## slab of Pca2_1 Hf0.5Zr0.5O2(111) in contact on both sides with the (111) surface of short-circuited platinum electrodes, 6 cation planes thick, ordered alloy, fcc Pt strained to fit the film, abrupt single-domain model, polarization counted from cubic fluorite, with Ta in place of all the outermost cations and 1/2 O added for each outermost cation at its top interface, polarized away from the top interface
r²SCAN+rVV10 results
remark: not checked against measurements
mean out-of-plane polar cation-anion offset in the bulk: 0.17 Å

## zinc blende Zn0.67Mg0.33O with Se on 2.08% of the anion sites, stress-free, one quasi-random Zn32Mg16O47Se cell
LDA results
remark: not checked against measurements
energy relative to the wurtzite phase: 21.9 meV per formula unit

## o-ZrO2 (Pca2_1) anion-codoped with N (3.12% of the anion sites) and F (3.12% of the anion sites), zero stress, Zr32O60N2F2 supercell, homogeneous polarization switching via the tetragonal phase
LDA results
remark: not checked against measurements
switching barrier: 40.4 meV per formula unit
energy of the reversed state relative to the start, with the dopants left in place: 4.5 meV per formula unit
spontaneous polarization (half the charge switched along c): 52.9 μC/cm²

## SiO2(101) (α-cristobalite, 4.9 single silanols/nm²), reaction O-SiH3* + Me2NNH2 → O-SiH2(NHNMe2)* + H2 (co-reactant's ligand exchange; following O-H* + SiH3(NiPr2) → O-SiH3* + HNiPr2; the grafted Si is bonded to one O of the surface), computational cell spanning 1.63 nm^2
HSE06-D3(BJ)//r²SCAN+rVV10 results
lowest unoccupied level of the slab (after the step, with any gaseous product gone, relative to vacuum): -1.15 eV

## interstitial O atom close to the interface between SiO2 and 4H-SiC(1-100), depth 0.0 Å on the 4H-SiC side of interface 2, 1-C/1-Si bonded at q = +1, 2-fold Si bonded at q = -2
HSE06 results
remark: one site in one model; the defect moves or rebonds away from this site
net spin moment (charge state -2): 0.00 μB
length of the O atom's shortest bond, to Si (charge state -2): 1.601 Å
intrinsic atomic orbital (IAO) charge of the O atom (charge state -2): -0.91 e

## anatase TiO2, chromium atom occupying a titanium lattice site, charge 0, spin 1, about C2v symmetry, nucleus: O with 3 Ti at 1.93 to 1.98 Å, 3.8 Å from the atom with the most spin, mean of 4 alike
DD-PBE0 on HSE06 geometries results
isotropic ¹⁷O hyperfine coupling a: 0.31 MHz
axial ¹⁷O hyperfine coupling b (A∥ = a + 2b): 0.21 MHz
quadrupole coupling eQVzz/h of ¹⁷O: -1.17 MHz
net spin on the atom (in its Voronoi cell): -0.003 electrons

## amorphous InGaZnO4 with a surface OH density of 6.9 nm⁻², band of the umbrella of CH3 bonded to C (mixed with the wag of CH2 bonded to C and N; 2 modes per cell) at the reacting site before the step O-SiH2(NEt2)* + H2O → O-SiH2(OH)* + HNEt2 (earlier: SiH2(NEt2)2 binds at O-H and loses NEt2 as HNEt2), slab model with a cell area of 1.2 nm²
rev-vdW-DF2 results
remark: not checked against measurements; one small patch, and a learned potential made the glass
infrared intensity (per cell, field normal to the surface): 1.9 km/mol

## the aqueous cleavage of the Ge-Se bond of GeH2(OH)-SeGeH3 (a cluster model of GeSe) by H3PO4, 3 further explicit waters, etchant at 1 mol/L, direct path with no adduct
ωB97M-V/SMD//B3LYP-D4 results
remark: this method missed its lab check; rough, as its top isn't a saddle
Gibbs energy barrier at 25 °C (largest rise from the reactants or any minimum reached first): 81.3 kJ/mol
log10 of the Eyring rate per bond in s⁻¹ (25 °C, 1 mol/L of etchant): -1.4
log10 of the second-order Eyring rate constant per bond in L mol⁻¹ s⁻¹ (25 °C, dilute limit): -1.4

## the aqueous cleavage of the Si-Cl bond of Si(SiH3)3-Cl (a cluster model of silicon after a halogen's etch) by water, no further explicit waters, etchant at 1 mol/L, direct path with no adduct
DLPNO-CCSD(T)/CBS//B3LYP-D4 plus ωB97M-V/SMD solvation results
remark: this method missed its lab check
Gibbs energy of the reactant complex relative to the separated reactants (25 °C): 18.0 kJ/mol
Gibbs energy of the transition state relative to the separated reactants (Si-O forms, Si-Cl breaks and H transfer, 25 °C): 114.4 kJ/mol
Gibbs energy of the product complex relative to the separated reactants (25 °C): 38.0 kJ/mol

## OSG (SiCOH) with one methyl group per three Si atoms (modeled as Si30C10O55H30), reaction Si-O + CH3OH → Si-OCH3 + H-O of one molecule with one Si-O bond, site selected as typical, Si–O distance 1.62 Å, first shell of 4 O for the attacked Si and 2 Si for the leaving O, Si–O–Si = 136°
PBE0-D3(BJ) on r²SCAN+rVV10 geometries results
remark: the glass is a bond-switching model; the highest of 2 saddles
calculated gap of the cell at Γ (at the transition state): 7.62 eV

## wurtzite AlN [P6_3mc], complex of a vacant nitrogen site and a lithium atom occupying an aluminum lattice site, charge +1, atom: Li with 3 N at 1.92 to 1.95 Å, part of the defect
PBEsol ΔSCF on r²SCAN geometries results
remark: such values missed their lab check, which had only other elements
core-level Li 1s binding-energy shift (relative to Li on Al's site at charge -2): 1.80 eV

## amorphous multicomponent oxide with In, Ga and Zn cations in a mole ratio of 1:3:6, O atom (bonded to 1 In and 2 Ga; 3.25 Å from the defect) at an O vacancy (charge 0; the missing O was bonded to 1 In, 1 Ga and 2 Zn; nearest metals Zn at 1.6 Å, Zn at 1.7 Å, In at 2.2 Å, Ga at 2.4 Å and Zn at 2.8 Å)
r²SCAN results
remark: not checked against measurements; a learned potential made the glass; with the core hole its sign may differ
initial-state O 1s binding-energy shift (relative to its element's mean in the defect-free film): 0.26 eV
initial-state O 1s binding-energy shift (relative to the same atom without the defect): 0.03 eV

## single aluminum adatom at an A-type step, with its square microfacet, on Mg(0001)
transition-state theory on RPBE with r²SCAN+rVV10's prefactor results
remark: the same calculation in r2SCAN+rVV10 missed its lab check on barriers; the adatom is metastable, as it's lower once it enters or rearranges the surface; the prefactor is assumed, and may be tenfold off
rate per path of descending the step by exchange (25 °C): 7.4e+10 s⁻¹

## 5-atom tin nucleus on the surface of monolayer WS2, lowest-lying isomer found, unreacted with the support
rev-vdW-DF2 results
remark: the same calculation in r2SCAN+rVV10 missed its lab check
binding energy per atom against isolated adatoms (positive if bound): 1.60 eV
energy to detach one atom as an isolated adatom: 2.09 eV
energy to split into adsorbed clusters of 3 and 2 atoms: 2.64 eV

## SnS-type single-layer PbSnSeTe (top sublayer Sn + Se, bottom sublayer Pb + Te), polar initial guess, then relaxed
HSE06 on r²SCAN+rVV10 geometries results
remark: not checked against measurements; another form is lower than the polar one
in-plane 2D polarization: 231 pC/m
electrostatic potential step (vacuum above minus below): -0.371 V
effective charge of a metal atom over its polar displacement: 4.6 e

## titanium silicate model compound Si(OH)3-OTi(OH)3 undergoing Si–O cleavage by HF combined with H3O⁺ in aqueous medium, associative mechanism, 3 additional explicit waters, preformed etchant complex at 1 mol/L
ωB97M-V/SMD//B3LYP-D4 results
remark: this method missed its lab check; includes the metal's uptake of water; the metal may hold too few waters; forms with a further bridge, which can be much lower, were left out
Gibbs energy of the reactant complex relative to the separated reactants (25 °C): -27.7 kJ/mol
Gibbs energy of the first transition state relative to the separated reactants (Si-F forms and H transfer, 25 °C): 2.2 kJ/mol
Gibbs energy of the intermediate relative to the separated reactants (adduct, 25 °C): -32.8 kJ/mol
Gibbs energy of the second transition state relative to the separated reactants (Si-O breaks, 25 °C): -12.8 kJ/mol
Gibbs energy of the product complex relative to the separated reactants (25 °C): -26.7 kJ/mol

## orthorhombic NiGe [Pnma], structure type MnP, b < a < c, shear plane (101), shear direction [010], all other σ_ij = 0
r²SCAN results
remark: not checked against measurements; the structure may change to another form before the highest stress; the functionals may not fail in the same way
engineering shear strain at the peak stress: 20.6 %

## non-crystalline In-Zn oxide of metal composition In:Zn = 5:1, Zn atom (bonded to 4 O; 2.39 Å from the defect) (the lower in coupling of 2 such) at interstitial H (charge -1; as a hydroxyl; nearest metals Zn at 2.4 Å, Zn at 2.4 Å, Zn at 2.5 Å, In at 2.5 Å and In at 3.1 Å)
HSE06 on r²SCAN geometries results
remark: such values missed their lab check; a learned potential made the glass; metals trap two of the electrons, and in HSE06 such forms are almost never as stable as charge +1; includes a lasting rearrangement of the glass
quadrupole coupling C_Q of ⁶⁷Zn: -19.0 MHz

## aqueous [Ag(C2H2N3)2]⁻, linear, singlet, ligand bound by 2 ring N; ligand, in any protonation state: 1,2,4-triazole
B3LYP-D4/C-PCM with 12 explicit outer waters results
mean bond length from Ag to the ligand's ring N: 2.087 Å
number of hydrogen bonds donated to the outer waters: 0.00
number of hydrogen bonds accepted from the outer waters: 6

## gaseous Pt(NH2)3F3
r²SCAN-D4//ωB97X-D3(BJ) results
remark: spin-contaminated
energy of the triplet relative to the singlet: 36.0 kJ/mol

## cubic GaP, complex of a vacant gallium site and a hafnium atom occupying a gallium lattice site, in the lowest-lying minimum on its diffusion path
r²SCAN results
remark: a rival form or path lies close; not checked against measurements
relaxation volume (charge -2, Fermi level at the valence band top): -6.4 Å³
relaxation volume (charge -2, Fermi level at the conduction band bottom): -0.2 Å³

## am-Ga2O3, Ga atom (bonded to 4 O; 3.63 Å from the defect) at an O vacancy (charge 0; the missing O was bonded to 2 Ga; nearest metals Ga at 1.4 Å, Ga at 1.6 Å, Ga at 2.7 Å, Ga at 3.6 Å and Ga at 3.6 Å)
r²SCAN results
remark: such values missed their lab check; a learned potential made the glass
quadrupole coupling C_Q of ⁷¹Ga: -12.1 MHz
field-gradient asymmetry η: 0.72

## the aqueous cleavage of the Si-O bond of Si(OSiH3)(CH3)2-OSiH3 (a cluster model of a low-k organosilicate) by HF with H3PO4, 3 further explicit waters, etchant at 1 mol/L, its parts already together, associative path
PBE0-D3(BJ)/SMD//B3LYP-D4 results
remark: this method missed its lab check; in ωB97M-V/SMD it lies below a neighboring minimum, so is no barrier from that side
Gibbs energy of the second transition state relative to the separated reactants (Si-O breaks and H transfer, 25 °C): 80.0 kJ/mol

## HfO2/SiO2 (IL)/Si(001), O atom (bonded to 1 Si at 1.69 Å and 2 Hf at 2.08 to 2.31 Å; 2.5 Å from the defect's centre; 0.2 Å into the amorphous SiO2 from the SiO2/HfO2 interface nearest the channel's upper face) at an O vacancy (charge 0; 2.1 Å into the amorphous SiO2 from the SiO2/HfO2 interface nearest the channel's upper face) in a stack
HSE06 ΔSCF results
remark: atoms' shifts narrowly missed their lab check; one small model of the interface
core-level O 1s binding-energy shift (relative to the mean line inside the amorphous SiO2 on the channel's upper face without the defect): -0.47 eV

## non-crystalline In-Ga oxide of metal composition In:Ga = 1:1, O atom (neighbours Ga at 1.86 Å (which has 5 O), In at 2.07 Å (4 O), In at 2.16 Å (5 O); 2.78 Å from the defect) at an O vacancy (charge 0; the missing O was bonded to 3 In and 1 Ga; nearest metals Ga at 1.6 Å, In at 2.1 Å, In at 2.3 Å, In at 2.6 Å and In at 3.2 Å)
LAK on r²SCAN geometries results
remark: such values missed their lab check; a learned potential made the glass
quadrupole coupling C_Q of ¹⁷O: 4.58 MHz
field-gradient asymmetry η: 0.87

## an O vacancy with added N near the interface of amorphous HfO2 on amorphous SiO2, 1.5 Å into the amorphous SiO2 from interface 1
r²SCAN results
remark: one site in one model; not checked against measurements
binding energy (positive if bound) relative to a free N atom (charge +1 before and after): 4.45 eV
binding energy (positive if bound) relative to a free N atom (charge 0 before and after): 5.60 eV
binding energy (positive if bound) relative to a free N atom (Fermi level at the VBM of amorphous HfO2): 1.39 eV
binding energy (positive if bound) relative to a free N atom (Fermi level at mid-gap of amorphous HfO2): 6.07 eV
binding energy (positive if bound) relative to a free N atom (Fermi level at the CBM of amorphous HfO2): 9.13 eV

## β-Si3N4(0001) at 6.0 Si-H/nm² plus 6.0 NH/nm², etch step (*N)2(*NH)SiH + H2O(g) → (*N)2SiH(OH)···*NH2 (H2O adding across the Si-N back bond (to *NH)), lateral cell size: 1.50 nm²
r²SCAN+rVV10 results
highest occupied level of the slab (before the step, relative to vacuum): -5.15 eV
lowest unoccupied level of the slab (before the step, relative to vacuum): -0.64 eV
change in the cell's outward dipole (at the transition state, from the surface before the step): -0.16 e Å

## cubic NiSi2 [Fm-3m], interstitial hydrogen atom, alternative low-energy site, H coordinated by 1 Ni, 1.57 Å from the nearest ideal Ni position
r²SCAN results
remark: not checked against measurements
relative energy (above r2SCAN's most stable site, which has H next to 8 Si and 6 Ni; without zero-point energy): 0.19 eV

## diamond cubic Si [Fd-3m], complex of an interstitial carbon atom and a substitutional zinc dopant, overall spin moment 0 μB when the defect charge is 0, 1 μB when it is -1, metastable arrangement when it is -1
HSE06 results
remark: it has rearranged away from the named sites; the same atoms are lower as another defect; one charge would lose its carrier to a band; from an extrapolated curve; such values missed their lab check
relaxation energy (charge -1, from the geometry of charge 0): 0.09 eV
Huang Rhys factor (charge -1, from the geometry of charge 0): 8.5

## pristine CoSi2(111) terminated by a complete Si–Co–Si triple layer, C atom (bonded to H and 2 C, and to Si and Co of the surface) of intact adsorbed NiCp2, surface coverage 0.91 nm⁻²
RPBE ΔSCF on r²SCAN+rVV10 geometries results
remark: its lab check passed, but had no case like this; partly dissociated, with a bond stretched by over 18%
core-level C 1s binding energy (from the Fermi level, calibrated to one measured line): 284.44 eV

## pristine monoclinic ZrO2(-111), surface O atom (bonded to 3 Zr, and to Mg of the adsorbate; 0.6 Å below the adsorbate-free surface's top heavy atom; one of 2 alike) beside intact adsorbed MgCp2, surface coverage 0.75 nm⁻²
r²SCAN ΔSCF on r²SCAN+rVV10 geometries results
remark: its lab check passed, but had no case like this; partly dissociated, with a bond stretched by over 18%
core-level O 1s binding energy (from the vacuum level of the adsorbate-free surface, calibrated to one measured line): 534.83 eV
core-level O 1s binding-energy shift (relative to the substrate's own line): -0.32 eV
initial-state part of the O 1s shift (relative to the substrate's own line): -0.36 eV
final-state (screening) part of the O 1s shift (relative to the substrate's own line): 0.04 eV

## TS of the ligand exchange SiH(OCH3)3(g) + SiH4(g) → SiH2(OCH3)2(g) + SiH3OCH3(g), on the singlet surface
ωB97X-D3(BJ) results
Si-O distance (breaking bond): 1.74 Å
Si-O Mayer bond order (breaking bond): 0.76
Si-H distance (breaking bond): 1.62 Å
Si-H Mayer bond order (breaking bond): 0.57
Si-H distance (forming bond): 1.81 Å
Si-H Mayer bond order (forming bond): 0.34